{"compound": "K3TaNb2O9", "space_group": "Pm", "system": "neutral O vacancy (site 7 of 9), 30-atom cell, from the pure elements", "method": "MACE-MPA-0 (machine-learned potential)", "formation energy E_f [eV]": 4.71}
{"compound": "Sc5IrNi4 intermetallic", "space_group": "P4/mmm, #123", "system": "(110) surface, 8.8 Å film", "method": "MACE-MPA-0 (machine-learned potential)", "surface energy σ [J/m²]": 1.20}
{"compound": "potassium sodium actinium iodide (KNa2AcI6)", "space_group": "R3, #146", "system": "neutral Na-site vacancy (site 2 of 2), 30-atom cell", "method": "r2SCAN meta-GGA", "average outward displacement of the defect's nearest neighbors [Å]": -0.008, "maximum change in position of a host atom [Å]": 0.116}
{"compound": "MgTiZn intermetallic", "space_group": "P4/nmm, #129", "system": "(100) surface, 7.9 Å film", "method": "DFT-LDA", "E_vac − EF [eV]": 3.74}
{"compound": "tin molybdenum telluride (SnMoTe4)", "space_group": "P-6m2, #187", "method": "MS-PBEl", "remark": "doubtful", "average DOS within approximately ±0.4 eV of the Fermi level [states/eV per atom]": 0.369}
{"compound": "Mo3 Nb2 S7 Se3", "space_group": "Cm, #8", "system": "neutral Nb on the Mo site (next to 3 S and 3 Se), 45-atom cell, from the pure elements", "method": "r2SCAN meta-GGA", "remark": "doubtful: it includes the strain energy of another functional's geometry", "formation energy E_f [eV]": -0.64}
{"compound": "magnesium manganese oxide (MgMn2O8)", "system": "Re dopant on a Mn site in a sheet, 1 in 6", "method": "r2SCAN meta-GGA", "remark": "doubtful", "substitution energy [eV]": -3.02}
{"compound": "Ir4Co intermetallic", "space_group": "R-3m, #166", "system": "(10-11) surface, 9.3 Å film", "method": "r2SCAN meta-GGA", "net spin moment [μB per atom]": 0.47}
{"compound": "indium gallium aluminum phosphide (InGaAl3P5)", "space_group": "Imm2, #44", "method": "r2SCAN+SOC", "remark": "doubtful: it includes the strain energy of another functional's geometry", "formation energy from the elements [eV/atom]": -0.62}
{"compound": "copper phosphide (Cu2P)", "space_group": "Fm-3m, #225", "system": "(111) surface, 9.4 Å film", "method": "HSE06 hybrid DFT", "E_vac − EF [eV]": 4.74}
{"compound": "zirconium nickel germanide (ZrNiGe)", "space_group": "P63mc, #186", "system": "(10-10) surface, 7.1 Å film", "method": "HSE06 hybrid DFT", "average DOS within approximately ±0.2 eV of the Fermi level [states/eV per atom]": 0.385}
{"compound": "K2MnI6", "space_group": "Fm-3m", "method": "HSE06 hybrid DFT", "formation energy from the elements [eV/atom]": -0.99}
{"compound": "KCrSeTe", "space_group": "R3m", "system": "neutral K vacancy, 28-atom cell", "method": "DFT (PBEsol)", "remark": "doubtful: the moment doesn't fit the electron count, so bands are partly filled on this k-mesh", "net μ_spin per cell [μ_B]": 20.44, "highest spin moment of any atom [μ_B]": 3.009}
{"compound": "Cd4 Se6 Si1", "space_group": "Cc, #9", "method": "DFT-LDA", "calculated largest energy gap near the Fermi level [eV]": 0.599, "calculated electronic gap between occupied and empty levels [eV]": 0.599, "measured": "band gap 1.95 eV (monoclinic)"}
{"compound": "Cd4 S3 Sn1 Te2", "space_group": "R3m, #160", "method": "r2SCAN+SOC", "calculated VBM–CBM gap [eV]": 0.00}
{"compound": "Y2NiZn intermetallic", "system": "thin film exposing the (110) face, about 10 Å thick, with Cu for the outermost Y", "method": "r2SCAN meta-GGA", "calculated VBM–CBM gap [eV]": 0.00}